We ran PBEsol on double perovskite MgLa2TiO6 (010) (5.6 Å film) and found that its E_vac − E_VBM is 5.3 eV. When trigonal ordered Mg0.25Zn0.75S (11-20) (P3m1, No. 156) (9.6 Å film) is calculated with PBE+D3(BJ), the E_vac − E_VBM is 6.1 eV. When an isolated sheet of rhombohedral Sb2SeTe2 (R3m, No. 160) (1 layer) is calculated with rev-vdW-DF2 (remark: doubtful), the E_vac − E_VBM is 5.2 eV. When the (001) surface of CuZn2As2O8 (P-1) (6.3 Å film) is calculated with PBEsol0, the E_vac − E_VBM is 9.4 eV. When chalcopyrite MgSiAs2 (110) (10.5 Å film) is calculated with PBEsol+D3(BJ), the E_vac − E_VBM is 5.2 eV. When a sheet of FeBr3 (R-3) (1 layer) is calculated with rev-vdW-DF2, the E_vac − E_VBM is 6.6 eV. When hexagonal BaAgAs (11-20) (P63/mmc, No. 194) (6.8 Å film) is calculated with r2SCAN, the E_vac − E_VBM is 3.7 eV. We ran LDA on a sheet of BN (Fmm2) (3 layers) and found that its E_vac − E_VBM is 6.0 eV. When orthorhombic ordered Ga0.5Al0.5N (010) (Pmc21, No. 26) (10.9 Å film) is calculated with PBEsol, the E_vac − E_VBM is 5.9 eV. We ran PBE+D3(BJ) on an isolated sheet of hexagonal InTe (P63/mmc, No. 194) (1 layer) and found that its E_vac − E_VBM is 5.5 eV. When rhombohedral InAlO3 (11-20) (R3m, No. 160) (9.7 Å film) is calculated with HSE06@PBE, the E_vac − E_VBM is 6.9 eV. When zincblende GaAs (110) (12.2 Å film) is calculated with MS2, the E_vac − E_VBM is 5.1 eV. As measured, it has an ionisation energy of 5.5 eV (zinc blende, single crystal, (110) face, cleaved in UHV). We ran HSE06@PBE on the (100) surface of Ga2AlPAs2 (I-4m2) (4.0 Å film) and found that its E_vac − E_VBM is 5.8 eV. When an isolated sheet of Bi2Te2Se is calculated with HSEsol, the E_vac − E_VBM is 6.0 eV. We ran HSE06@PBE on orthorhombic MgZn2O3 (010) (Imm2, No. 44) (14.5 Å film) and found that its E_vac − E_VBM is 7.7 eV. When the (010) surface of Sr2ZnWO6 (P21/c) (8.5 Å film) is calculated with PBE, the E_vac − E_VBM is 5.8 eV.